{"formula": "HF + CF₃COOH (T = 240 °C, p = 10000 Pa)", "xc": "B3LYP-D3(BJ)", "remark": "the pressure is the additive's, beside 1,000 Pa of HF", "helper's saddle energy on nitride [eV]": -0.45}